Simulation summary

Q: What does r²SCAN give for a Zn atom (bonded to 3 O and 1 H; to 4 O without the defect; 1.89 Å from the defect) at an O vacancy holding two H (charge 0; as two H on metals; the missing O was bonded to 2 Ga and 2 Zn; nearest metals Ga at 1.8 Å, Zn at 2.1 Å, Ga at 2.7 Å, Zn at 2.7 Å and Zn at 3.6 Å) in amorphous InGaZnO4 of low density (5.24 g/cm³) (remark: not checked against measurements; a learned potential made the glass; includes a lasting rearrangement of the glass; with the core hole its sign may differ)?
A: The initial-state Zn 1s binding-energy shift (relative to its element's mean in the defect-free film) is 0.69 eV and the initial-state Zn 1s binding-energy shift (relative to the same atom without the defect) is 0.02 eV.

Q: What does r²SCAN give for a Zn atom (bonded to 5 O; to 3 O without the defect; 3.49 Å from the defect) at interstitial H (charge -1; as H on metal; nearest metals Zn at 1.7 Å, Zn at 1.7 Å, In at 2.6 Å, Zn at 2.8 Å and Zn at 3.0 Å) in amorphous In-Zn-O with In:Zn = 1:3 (remark: not checked against measurements; a learned potential made the glass; usually not the lowest form at this charge; includes a lasting rearrangement of the glass; without the cell's charged background, about 0.2 eV higher per unit of positive charge; with the core hole its sign may differ)?
A: The initial-state Zn 1s binding-energy shift (relative to its element's mean in the defect-free film) is -0.07 eV and the initial-state Zn 1s binding-energy shift (relative to the same atom without the defect) is -0.49 eV.

Task: estimate the r²SCAN result for a Zn atom (bonded to 4 O; 3.36 Å from the defect) at interstitial H (charge -1; as H on metal; nearest metals In at 1.8 Å, Zn at 1.9 Å, In at 2.3 Å, Ga at 2.5 Å and Zn at 3.4 Å) in non-crystalline In–Ga–Zn oxide with [In]:[Ga]:[Zn] = 5:1:3 (remark: not checked against measurements; a learned potential made the glass; usually not the lowest form at this charge; without the cell's charged background, about 0.2 eV higher per unit of positive charge; with the core hole its sign may differ).
Answer: initial-state Zn 1s binding-energy shift (relative to its element's mean in the defect-free film) -0.32 eV and initial-state Zn 1s binding-energy shift (relative to the same atom without the defect) -0.07 eV

Q: What does r²SCAN give for a Zn atom (bonded to 4 O; 3.55 Å from the defect) at an O vacancy (charge 0; the missing O was bonded to 1 In and 4 Zn; nearest metals Zn at 1.7 Å, Zn at 1.7 Å, In at 2.3 Å, Zn at 2.3 Å and Zn at 2.4 Å) in amorphous In-Zn-O with In:Zn = 1:5 (remark: not checked against measurements; a learned potential made the glass; it may ionize in a larger cell; with the core hole its sign may differ)?
A: The initial-state Zn 1s binding-energy shift (relative to its element's mean in the defect-free film) is -0.01 eV and the initial-state Zn 1s binding-energy shift (relative to the same atom without the defect) is -0.03 eV.

Q: What does r²SCAN give for a Zn atom (with a share of the trapped electrons; neighbours O at 1.93, 1.94 and 2.04 Å; nearest metal In at 2.82 Å; 1.92 Å from the defect) at an O vacancy (charge 0; the missing O was bonded to 3 In and 1 Zn; nearest metals Zn at 1.9 Å, In at 2.1 Å, In at 2.2 Å, In at 2.7 Å and Zn at 3.3 Å) in amorphous In-Zn oxide (In:Zn = 1:1) (remark: not checked against measurements; a learned potential made the glass; the structure isn't a minimum in HSE06; it may ionize in a larger cell; with the core hole its sign may differ)?
A: The initial-state Zn 1s binding-energy shift (relative to its element's mean in the defect-free film) is 0.89 eV and the initial-state Zn 1s binding-energy shift (relative to the same atom without the defect) is 0.94 eV.

Q: What does r²SCAN give for a Zn atom (neighbours O at 1.94, 1.96 and 2.09 Å; H at 1.75 Å; nearest metal In at 3.02 Å; 1.75 Å from the defect) at an O vacancy holding one H (charge +1; as H on metal; the missing O was bonded to 1 In and 2 Zn; nearest metals Zn at 1.8 Å, In at 2.0 Å, Zn at 3.0 Å, Zn at 3.1 Å and Ga at 3.1 Å) in non-crystalline In–Ga–Zn oxide with [In]:[Ga]:[Zn] = 1:1:4 (remark: not checked against measurements; a learned potential made the glass; without the cell's charged background, about 0.2 eV higher per unit of positive charge; with the core hole its sign may differ)?
A: The initial-state Zn 1s binding-energy shift (relative to its element's mean in the defect-free film) is 0.58 eV and the initial-state Zn 1s binding-energy shift (relative to the same atom without the defect) is 0.77 eV.

Task: estimate the r²SCAN result for a Zn atom (neighbours O at 1.86, 1.93 and 1.95 Å; nearest metal Ga at 2.91 Å; 3.51 Å from the defect) at interstitial H (charge +1; as a hydroxyl; nearest metals Ga at 2.4 Å, Ga at 2.5 Å, Ga at 2.5 Å, Ga at 2.7 Å and In at 3.2 Å) in non-crystalline In–Ga–Zn oxide with [In]:[Ga]:[Zn] = 1:3:2 (remark: not checked against measurements; a learned potential made the glass; without the cell's charged background, about 0.2 eV higher per unit of positive charge; with the core hole its sign may differ).
Answer: initial-state Zn 1s binding-energy shift (relative to its element's mean in the defect-free film) 0.92 eV and initial-state Zn 1s binding-energy shift (relative to the same atom without the defect) 0.76 eV